Calculated properties

With DFT-HSE06, we obtain for the Hᵢ–P_N pair in wurtzite GaN (P6₃mc, No. 186) (charge 0, spin 1/2, about Cs symmetry, nucleus: Ga with 4 N at 1.95 to 1.97 Å and 1 H at 2.22 Å, 2.22 Å from the atom with the most spin, mean of 2 alike) (remark: this charge is never the stable one; the isotropic part lacks core polarization) an isotropic hf interaction constant a of ⁶⁹Ga of -43.2 MHz and a ⁶⁹Ga anisotropic hyperfine parameter b (A∥ = a + 2b) of 5.28 MHz.

With r²SCAN on r²SCAN+rVV10 geometries, we obtain for a C atom (in C10H31N5Ta; bonded to 3 H and N; one of 10 alike) of reacted Ta(NMe2)5 (turned into C10H31N5Ta (with H from the slab, on O)) on Al₂O₃ (amorphous, 7.2 surface OH per nm²) (coverage 0.45 per nm²) (remark: one small patch, and a learned potential made the glass; the surface is metastable, as it has a lower form; other products may be lower) a net Bader charge of the carbon atom in the ground state of 0.32 e, a final-state Bader charge of C, including the core-hole charge of -0.72 e, a screening electrons gained by the adsorbate with the core hole (Bader count, which overstates charge transfer) of 0.07 and a range of initial-state C 1s core-level shifts among like atoms (max − min) of 0.54 eV.

With ωB97M-V//r²SCAN+rVV10, we obtain for MeOH adsorbed on bare α-quartz SiO2(0001), closed by siloxane bridges (coverage 0.70 per nm², intact) (remark: not checked against measurements) a ΔE_ads (negative means binding) of -0.28 eV.

With DFT-r2SCAN, we obtain for the Σ3 (110)/(114)[1-10] asymmetric tilt grain boundary in fluorite NiSi2 (remark: not checked against measurements; the cut leaves faces that lie above the crystal's plain ones) a work of separation, W_sep of 2.16 J/m².

Calculations on an O atom (neighbours Zn at 1.95 Å (which has 4 O), In at 2.10 Å (5 O), In at 2.20 Å (6 O); H at 2.30 Å; 2.3 Å from the defect) at interstitial H (charge 0; as H on metal; nearest metals Zn at 1.8 Å, Zn at 2.0 Å, In at 2.3 Å, Ga at 2.7 Å and Ga at 3.1 Å) in InGaZnO₄ quenched into the amorphous state at 270 K ps⁻¹ with HSE06 on r²SCAN geometries (remark: a learned potential made the glass; this form is never the stable one in HSE06) yield an integrated s spin density within the atom's PAW sphere of 0.006 electrons and a np↑ − np↓ within the atomic PAW sphere of 0.199 electrons.

Calculations on the reaction COH* → OH* + C* on Al/Sc-terminated Al3Sc(111) with r²SCAN+rVV10//rev-vdW-DF2 (remark: the same calculation in rev-vdW-DF2 missed its lab check; no saddle, as the path falls straight to the products) yield a proposed-path barrier height above the adsorbed initial state of 0.38 eV.

Calculations on the reaction SiH3CH3(g) → SiH2CH3* + H* (dissociative adsorption) at the two atoms of one dimer (bare Si and bare Si) on clean Si(001)-(2×1) surface with one Ge substituted just below the reaction site (2.36 nm² cell) with rev-vdW-DF2//r²SCAN+rVV10 (remark: r2SCAN+rVV10 missed its lab check on barriers) yield a surface reaction barrier from the adsorbed reactant, E_act of 0.40 eV, a saddle-point energy relative to the separated reactants of -0.16 eV, an activation energy for the back reaction of 1.95 eV and an energetic span of the reaction path (largest rise from any state to a later one) of 0.40 eV.

With DFT-PBEsol, we obtain for Σ3 [11̄0] tilt ATGB in fcc Al with (445̄) and (2̄2̄7) terminating planes (remark: the same calculation in r2SCAN missed its lab check) a GBE (grain boundary energy) of 0.421 J/m².

Calculations on SiH₄ adsorbed on Mo(110) with an F precoverage of 7.1 nm⁻² (1.12 nm² cell) with optB88-vdW//rev-vdW-DF2 (remark: the same calculation in rev-vdW-DF2 missed its lab check on clean surfaces; the layer rearranges into a higher form than its reference, and a lower one may exist; an adsorbed state may be short-lived; it may split as it lands) yield a binding energy to the surface (negative if bound) of -1.55 eV and an adsorption energy difference from the bare surface (positive if weaker) of 0.72 eV.

Calculations on a surface Si atom (bonded to 3 N, and to O of the adsorbate; 2.3 Å below the adsorbate-free surface's top heavy atom) beside reacted benzaldehyde (inserted into a surface Si-N bond) on amorphous Si₃N₄ surface with 4.3 NH₂ and 4.3 NH groups per nm² (coverage 0.86 per nm²) with r²SCAN ΔSCF on r²SCAN+rVV10 geometries (remark: its lab check passed, but had no case like this; one small patch, and a learned potential made the glass; the surface is metastable, as it has a lower form; other products may be lower) yield a Si 2p3/2 binding energy (referenced to the vacuum level of the adsorbate-free surface, calibrated to one measured line) of 105.45 eV, a Si 2p3/2 core-level shift with respect to the substrate line of 0.22 eV, a Si 2p3/2 core-level shift excluding final-state screening, relative to the same line of the substrate of 0.02 eV and a final-state contribution to the Si 2p3/2 core-level shift relative to the substrate peak of 0.20 eV.

With DFT (LDA), we obtain for the tetragonal polymorph of Hf₀.₅Zr₀.₅O₂ (P42/nmc) with cerium replacing 12.5% of the host cations (clamped to the polar phase's (001) plane at -2% biaxial strain, in its own lowest orientation, one quasi-random Hf14Zr14Ce4O64 cell) (remark: not checked against measurements) an orientationally averaged ε∞ of 5.76.

With PBE0-D3(BJ), we obtain for the gas-phase reaction InCl(NMe2)2 → InCl(NMe2) + NMe2 (remark: not checked against measurements; a structure keeps a stray imaginary mode) a bond dissociation enthalpy, ΔH_298 of 200.2 kJ/mol and a ΔS(298 K, 1 bar) for the reaction of 211 J/(mol K).

Calculations on Ru adatom on free-standing monolayer h-BN with r²SCAN+rVV10 (remark: not checked against measurements) yield an E_f (q = 0) vs. hcp Ru of 5.78 eV.

With r²SCAN+rVV10, we obtain for antipolar o-HfO₂ (Pbca) containing 12.5% Gd and 6.25% Ce on a cation basis plus compensating V_O on 3.12% of the O sublattice (stress-free, one quasi-random Hf26Gd4Ce2O62 cell) a unit-cell volume per cation site of 34.24 Å^3.

With HSE06 on r²SCAN+rVV10 geometries, we obtain for Sc-doped monoclinic Hf₀.₅Zr₀.₅O₂ (P21/c) with 6.25% of cation sites doped, charge-compensating O vacancies on 1.56% of O sites and uncompensated O vacancies on a further 3.12% (stress-free, one quasi-random Hf15Zr15Sc2O61 cell) (remark: not checked against measurements) a ΔE relative to the polar Pca2_1 phase of -51.4 meV per formula unit.

Calculations on cubic PdMgLiSb (F4̄3m, No. 216) (r2SCAN structure) with r²SCAN + SOC + Boltzmann transport with a constant relaxation time (remark: the same calculation in r2SCAN missed its lab check on Hall coefficients for a constant mean free path; the lattice has imaginary phonons at 295 K in one or more functionals) yield an ordinary low-field Hall coefficient RH at 295 K (negative for electrons) of 15.5 ×10⁻¹⁰ m³/C.